Computed values

HfZrO4 [Pc], Sc on Hf's site next to Sc on Hf's site, polar orthorhombic phase, Hf and Zr in alternate (001) planes, charge 0, atom: Sc with 7 O at 2.02 to 2.26 Å, part of the defect
functional: r²SCAN ΔSCF
remark: such values missed their lab check, which had only other elements
ΔEB(Sc 2p) relative to Sc_Hf (q = -1): -0.03 eV
initial-state term of ΔEB(Sc 2p) (reference: Sc on the Hf site, defect charge -1): -0.07 eV
core-hole screening contribution to the Sc 2p binding-energy shift with respect to substitutional Sc_Hf with charge -1: 0.04 eV

monoclinic HfO2 [P21/c], S on O's site next to Sc on Hf's site, charge +1, on the O site with 3 Hf at 2.04 to 2.14 Å, atom: Sc with 6 O at 2.02 to 2.29 Å and 1 S at 2.46 Å, part of the defect
functional: r²SCAN ΔSCF
remark: such values missed their lab check, which had only other elements
ΔEB(Sc 2p) relative to Sc_Hf (q = -1): 0.18 eV
initial-state term of ΔEB(Sc 2p) (reference: Sc on the Hf site, defect charge -1): 0.46 eV
core-hole screening contribution to the Sc 2p binding-energy shift with respect to substitutional Sc_Hf with charge -1: -0.28 eV

cubic Sc2O3 [No. 206], V_O–H_i complex, charge -1, atom: Sc with 1 H at 1.99 Å and 5 O at 2.08 to 2.26 Å, 2.0 Å from the defect
functional: PBEsol ΔSCF on r²SCAN geometries
remark: such values missed their lab check, which had only other elements
Sc 2p BE shift referenced to the same crystallographic site in the pristine host: -1.45 eV
Sc 2p core-level binding energy shift relative to the average over Sc sites in the perfect crystal: -1.47 eV